Compound; Space group; Case; Functional; Result
tetragonal Ga₄Sb₃As; No. 121; (102) surface; the study of adsorption in HSE06 (starting from r2SCAN+rVV10's structures); "hybrid-DFT (HSE06) adsorption energy for *O 0.85 eV; hybrid-DFT (HSE06) adsorption energy for *S -0.10 eV; HSE06 adsorption energy of O relative to that of S 0.96 eV"
tetragonal CaPd₂Au₄; No. 139; (112) surface; the study of adsorption in HSE06 (starting from r2SCAN's structures); hybrid-DFT (HSE06) adsorption energy for *O 1.65 eV
rhombohedral HfTa₃C₄; No. 166; (01-18) surface; the study of adsorption in HSE06 (starting from r2SCAN's structures); hybrid-DFT (HSE06) adsorption energy for *O -0.128 eV
rhombohedral Hf₃Al₄C₆; No. 166; (0001) surface; the study of adsorption in HSE06 (starting from r2SCAN's structures); hybrid-DFT (HSE06) adsorption energy for *O 1.235 eV
WMo3; Fm-3m; (110) surface; the study of adsorption in HSE06 (starting from r2SCAN's structures); hybrid-DFT (HSE06) adsorption energy for *O -1.797 eV
Li2FeGaO4; Pc; (010) surface; the study of adsorption in HSE06 (starting from r2SCAN's structures); hybrid-DFT (HSE06) adsorption energy for *O 3.76 eV
monoclinic Cu₂HgSnTe₂Se₂; No. 5; (100) surface; the study of adsorption in HSE06 (starting from r2SCAN+rVV10's structures); "hybrid-DFT (HSE06) adsorption energy for *O 2.00 eV; hybrid-DFT (HSE06) adsorption energy for *S 0.94 eV; HSE06 adsorption energy of O relative to that of S 1.06 eV"
Nb13W3; Amm2; (010) surface; the study of adsorption in HSE06 (starting from r2SCAN's structures); hybrid-DFT (HSE06) adsorption energy for *O -2.51 eV
HgZn2Te3; Cc; (010) surface; the study of adsorption in HSE06 (starting from r2SCAN+rVV10's structures); "hybrid-DFT (HSE06) adsorption energy for *O 2.02 eV; hybrid-DFT (HSE06) adsorption energy for *S 0.65 eV; HSE06 adsorption energy of O relative to that of S 1.37 eV"
orthorhombic Ti₂NbGa; No. 63; (110) surface; the study of adsorption in HSE06 (starting from r2SCAN's structures); hybrid-DFT (HSE06) adsorption energy for *O -3.157 eV
tetragonal V₄W₃; No. 139; (001) surface; the study of adsorption in HSE06 (starting from r2SCAN's structures); hybrid-DFT (HSE06) adsorption energy for *O -2.627 eV
Ti2NbGe2; P4/mbm; (221) surface; the study of adsorption in HSE06 (starting from r2SCAN's structures); hybrid-DFT (HSE06) adsorption energy for *O -2.734 eV
Pb4SnTe5; R-3m; (10-110) surface; the study of adsorption in HSE06 (starting from r2SCAN+rVV10's structures); hybrid-DFT (HSE06) adsorption energy for *O 2.06 eV
tetragonal Nb₂CuSi₂; No. 127; (201) surface; the study of adsorption in HSE06 (starting from r2SCAN's structures); hybrid-DFT (HSE06) adsorption energy for *O -0.973 eV
MAX-phase Ta₂GaC; -; (0001) surface; the study of adsorption in HSE06 (starting from r2SCAN's structures); hybrid-DFT (HSE06) adsorption energy for *O -2.538 eV
Ta4AlC3; P63/mmc; (0001) surface; the study of adsorption in HSE06 (starting from r2SCAN's structures); hybrid-DFT (HSE06) adsorption energy for *O -1.991 eV